Computed values

crystal; space group; functional; volume per atom [Å³/atom]
AuBrCs₂; R3m; PET-MAD-S 1.6 (machine-learned potential); 48